DFT results

C-doped Ru (10-11) GB (interstitial site 3) | r2SCAN (our DFT code, on a learned potential's structure, mesh ang: 32) | GB segregation energy E_seg per defect -0.59 eV
second variant of the (10-14) grain boundary in ruthenium with oxygen occupying interstice 2 | LDA (VASP, on a learned potential's structure) | GB segregation energy E_seg per defect -2.49 eV
Σ17(223) grain boundary in Ir with H at interstitial site 2, C at interstitial site 3, substitutional N at the loose site and substitutional P at the tight site | r²SCAN | GB segregation energy E_seg per defect -1.10 eV | grain boundary energy -0.92 J/m² | excess volume 1.22 Å | GB resistance-area product (RA) 1.061 fΩ m²
a Σ13(134) grain boundary in Mo with its tight atom taken out, in a 2-fold cell | r2SCAN (our DFT code, on a learned potential's structure, coarse mesh) | GB segregation energy E_seg per defect -0.214 eV | grain boundary energy 2.897 J/m²
Σ5(310) Mo GB with O_Mo at the loose site in a cell enlarged by a factor of 2 | r2SCAN (our DFT code, on a learned potential's structure, mesh ang: 32) | GB segregation energy E_seg per defect -1.07 eV
Σ17(530) copper grain boundary with sulfur replacing the host atom at the compact site | HSE06 (VASP, on a learned potential's structure, coarse mesh) | GB segregation energy E_seg per defect -1.23 eV | grain boundary energy 0.28 J/m²
Σ13(320) grain boundary in Mo (second structure) with C at interstitial site 2 | r2SCAN (our DFT code, on a learned potential's structure, mesh ang: 32) | GB segregation energy E_seg per defect -2.54 eV
Σ11(113) boundary of rhodium with H solute in interstice 1 | r2SCAN (VASP, on a learned potential's structure, cutoff ev: 450, mesh ang: 32, semicore: True) | GB segregation energy E_seg per defect -0.18 eV | grain boundary energy 0.24 J/m²
Σ11(113) boundary of iridium with O solute in interstice 1 | r2SCAN (VASP, on a learned potential's structure, cutoff ev: 450, mesh ang: 32) | GB segregation energy E_seg per defect -1.60 eV | grain boundary energy -1.49 J/m²
Σ = 5 (210) boundary in iridium containing phosphorus in interstitial void 1 | r2SCAN (our DFT code, on a learned potential's structure, mesh ang: 32) | GB segregation energy E_seg per defect -2.58 eV
S-doped Ru (11-21) GB (interstitial site 1) | r²SCAN | GB segregation energy E_seg per defect -0.98 eV | grain boundary energy 0.27 J/m² | excess volume 0.751 Å | GB resistance-area product (RA) 0.853 fΩ m²
Σ27(115) CSL boundary in cobalt with B substituted for the tightly packed Co atom | r²SCAN | GB segregation energy E_seg per defect -1.76 eV | excess volume 0.386 Å